{"compound": "TcReLaRbO6", "space_group": "C2/m", "method": "HSE06", "net spin moment [μ_B/atom]": 0.00}
{"compound": "V2CuSe4", "space_group": "Fd-3m", "method": "r²SCAN+rVV10", "net spin moment [μ_B/atom]": 0.44}
{"compound": "Hg3AgLi5Sb4", "space_group": "P-4m2", "method": "r²SCAN+rVV10", "net spin moment [μ_B/atom]": 0.00}
{"compound": "Y2PtP2S", "space_group": "P1", "method": "r²SCAN+rVV10", "net spin moment [μ_B/atom]": 0.00}